formula & symmetry & system & theory & remark & surface energy σ [J/m²] \\
\hline
Sr2IrNiO6 & I4/m, no. 87 & (100) surface, film thickness 10.9 Å & HSE06 hybrid DFT & doubtful: it includes the strain energy of another functional's geometry & 1.50 \\
Ti6CO2 & Pnnm, no. 58 & (001) surface, film thickness 8.9 Å & MACE-MPA-0 (machine-learned potential) & - & 1.91 \\
PbCl2-type europium(II) chloride & - & (010) surface, film thickness 6.6 Å & GGA-PBEsol & - & 0.27 \\
MgSn2As2 & R-3m, no. 166 & (11-20) surface, film thickness 4.0 Å & MACE-MPA-0 (machine-learned potential) & - & 0.34 \\
Ni3CuAl2 & Cmmm, no. 65 & (100) surface, film thickness 5.2 Å & EAM (force field) & - & 1.45 \\
MgHg2SeTe2 & Cm, no. 8 & (010) surface, film thickness 9.0 Å & HSE06 hybrid DFT & - & 0.19 \\
Nb2W8Mo & C2/m & (001) surface, 13.7 Å film & GGA-PBEsol & - & 3.83 \\
SrLaAsS & R3m, no. 160 & (11-20) surface, film thickness 6.5 Å & SCAN+rVV10 & doubtful: it includes the strain energy of another functional's geometry & 1.17 \\
CaNiPN & P4/nmm & (100) surface, 5.4 Å film & HSE06 hybrid DFT & doubtful: it includes the strain energy of another functional's geometry & 1.25 \\
Au2InSn & Pmmn, no. 59 & (100) surface, film thickness 6.4 Å & PET-OMAD-S (machine-learned potential) & - & 0.80 \\
AuGaS2 & Cc, no. 9 & (010) surface, film thickness 4.2 Å & r2SCAN meta-GGA & - & 0.02 \\
Pd3Au4 & Immm, no. 71 & (010) surface, film thickness 3.9 Å & r2SCAN+SOC & doubtful: it includes the strain energy of another functional's geometry & 1.53 \\
MgMnF4 & C2/c, no. 15 & (001) surface, film thickness 5.5 Å & HISS & doubtful: it includes the strain energy of another functional's geometry & 0.67 \\
Mn5FeCo6 & Cmmm & (010) surface, 17.9 Å film & GGA-PBEsol & - & 2.81 \\
TiVInC & P6_3mc, no. 186 & (11-20) surface, film thickness 7.6 Å & r2SCAN meta-GGA & - & 2.25 \\
HfNb2B4 & Immm, no. 71 & (100) surface, film thickness 7.9 Å & r2SCAN+SOC & - & 3.42 \\
Cd2HgTe3 & Cc & (010) surface, 13.8 Å film & HSE06 hybrid DFT & - & 0.18 \\
EuGa4 & I4/mmm, no. 139 & (100) surface, film thickness 8.6 Å & r2SCAN meta-GGA & - & 0.78 \\
BeOsSi & I4mm, no. 107 & (100) surface, film thickness 8.9 Å & PET-OMat-S+D3(BJ) (machine-learned potential) & - & 3.45 \\
RuIr3 & Pm-3m & (111) surface, 6.6 Å film & DFT-LDA & doubtful: it includes the strain energy of another functional's geometry & 3.27 \\
CoB (cobalt monoboride) & I4_1/amd, no. 141 & (110) surface, film thickness 5.2 Å & r2SCAN meta-GGA & - & 2.35 \\
Au2Zn3 & P-3m1, no. 164 & (0001) surface, film thickness 10.6 Å & PET-MAD-S 1.6 (machine-learned potential) & - & 0.95 \\
In4NP2As & Cm, no. 8 & (010) surface, film thickness 6.0 Å & HSE06 hybrid DFT & doubtful: it includes the strain energy of another functional's geometry & 0.63 \\
NbMoN & P4/nmm, no. 129 & (100) surface, film thickness 6.1 Å & GGA-PBEsol & - & 3.26 \\